Calculations on CoHfSi [Pnma] with r²SCAN yield a ρ of 10.25 g/cc, an energy relative to the most stable decomposition products of -50 meV atom⁻¹, a cohesive energy Ec of 6.06 eV/atom and a density of states at the Fermi level of 0.40 per eV per atom. With r²SCAN, we obtain for NaBO2 [R-3c] a ρ of 2.54 g/cc, an energy relative to the most stable decomposition products of -27 meV atom⁻¹ and a cohesive energy Ec of 5.67 eV/atom. In experiments on it, the density is 2.464 g/cm³ (hexagonal).